Calculated properties

crystal  case  method  remark  result
bare amorphous HfO2 surface  aniline adsorbed, 1.19 nm² supercell  r2SCAN+rVV10  one patch of a glass that a learned potential made  μ_cell(after adsorption) − μ_cell(before adsorption), positive for the positive end outward 0.37 e Å; vibrational zero-point term in the adsorption energy 0.08 eV; adsorption entropy ΔS_ads at 250 °C and 1 bar, harmonic approximation -192 J/(mol K)
amorphous SiO2 surface with an OH density of 4.1 nm⁻²  H2O adsorbed on a full inhibitor layer of HCOOH (bound by HCOOH + OH* → CHO2* + H2O; 4.1 per nm²), 1.45 nm² supercell  r2SCAN+rVV10  one patch of a glass that a learned potential made; the reference surface relaxed to a lower form; the slab has a lower form  μ_cell(after adsorption) − μ_cell(before adsorption), positive for the positive end outward 0.08 e Å; vibrational zero-point term in the adsorption energy 0.08 eV; adsorption entropy ΔS_ads at 250 °C and 1 bar, harmonic approximation -123 J/(mol K)
amorphous MoO3 slab with a surface OH density of 4.1 per nm², modeling the native oxide on molybdenum  bis(cyclopentadienyl)dimethylhafnium adsorbed, 1.46 nm² supercell  r2SCAN+rVV10  one patch of a glass that a learned potential made  μ_cell(after adsorption) − μ_cell(before adsorption), positive for the positive end outward 0.48 e Å; vibrational zero-point term in the adsorption energy 0.04 eV; adsorption entropy ΔS_ads at 250 °C and 1 bar, harmonic approximation -197 J/(mol K)
H/O/TiN(111) with a full O layer on the next-layer N sites and an H:O ratio of 1:3, H sitting on O  tetrakis(dimethylamido)molybdenum adsorbed, 0.93 nm² supercell  r2SCAN+rVV10  a lower, reacted state exists  μ_cell(after adsorption) − μ_cell(before adsorption), positive for the positive end outward 0.51 e Å; work-function shift on adsorption -1.01 eV; vibrational zero-point term in the adsorption energy 0.02 eV; adsorption entropy ΔS_ads at 250 °C and 1 bar, harmonic approximation -193 J/(mol K)